First-principles data

Compound & Space group & System & lab value & Theory & Result \\
\hline
Zn5Be3S8 & P3m1 & - & - & r²SCAN & density 3.586 g/cm³; mean distance to the nearest neighbour 2.212 Å; lattice constant a 3.673 Å; lattice constant c 24.19 Å; mean distance from the Be site to its 4 nearest neighbours 2.188 Å \\
Ga5CoY & P4/mmm & - & a = 4.218, c = 6.805 Å (HoCoGa5 type) & r²SCAN & density 6.958 g/cm³; mean distance to the nearest neighbour 2.594 Å; lattice constant a 4.184 Å; lattice constant c 6.768 Å; mean distance from the Co site to its 8 nearest neighbours 2.448 Å \\
LiHg2TlTe2Se2 & C2 & - & - & r²SCAN & density 6.762 g/cm³; mean distance to the nearest neighbour 2.653 Å; lattice constant a 14.05 Å; lattice constant b 6.311 Å; lattice constant c 6.324 Å; β of the conventional cell 116.0 ° \\
Pd3PtGe2Si2 & Amm2 & - & - & r²SCAN & density 9.871 g/cm³; mean distance to the nearest neighbour 2.495 Å; lattice constant a 3.466 Å; lattice constant b 6.884 Å; lattice constant c 10.09 Å; mean distance from the Pd site to its 6 nearest neighbours 2.569 Å \\
Mg2CdSe3 & Cc & - & - & r²SCAN & density 4.065 g/cm³; mean distance to the nearest neighbour 2.586 Å; lattice constant a 7.355 Å; lattice constant b 12.74 Å; lattice constant c 7.361 Å; β of the conventional cell 109.5 ° \\
CrGeSTe & R-3m & - & - & GGA-PBEsol & density 5.834 g/cm³; mean distance to the nearest neighbour 2.662 Å; lattice constant a 3.865 Å; lattice constant c 37.52 Å; mean distance from the Cr site to its 6 nearest neighbours 2.657 Å \\
Zn3BN3 & P4/mmm & - & - & r²SCAN & density 5.699 g/cm³; mean distance to the nearest neighbour 1.739 Å; lattice constant a 3.033 Å; lattice constant c 7.886 Å; mean distance from the Zn site to its first shell of neighbours 2.171 Å \\
NaKS & P63/mmc & - & - & HSE & density 2.010 g/cm³; mean distance to the nearest neighbour 2.942 Å; lattice constant a 4.708 Å; lattice constant c 8.102 Å; mean distance from the Na site to its 3 nearest neighbours 2.718 Å \\
RhW & Pmma & - & - & GGA-PBEsol & density 16.46 g/cm³; mean distance to the nearest neighbour 2.697 Å; lattice constant a 4.412 Å; lattice constant b 2.735 Å; lattice constant c 4.793 Å; mean distance from the W site to its 12 nearest neighbours 2.735 Å \\
Fe2LuLaO6 & R32 & - & - & r²SCAN & density 7.392 g/cm³; mean distance to the nearest neighbour 2.055 Å; lattice constant a 5.536 Å; lattice constant c 13.24 Å; mean distance from La to its 9 nearest neighbours 2.642 Å; mean distance from Lu to its 9 nearest neighbours 2.562 Å \\
Ta4SiC2Sb & P-6m2 & - & - & r²SCAN & density 12.65 g/cm³; mean distance to the nearest neighbour 2.349 Å; lattice constant a 3.305 Å; lattice constant c 12.45 Å; mean distance from the Ta site to its 3 nearest neighbours 2.220 Å \\
SnCo2Sc & Fm-3m & +1.5% equibiaxial strain in (001) & - & r²SCAN & density 7.781 g/cm³; mean distance to the nearest neighbour 2.693 Å; shortest distance from Sc to its first shell of neighbours 2.693 Å; longest distance from Sc to its first shell of neighbours 2.693 Å; strain normal to the (001) plane -1.105 % \\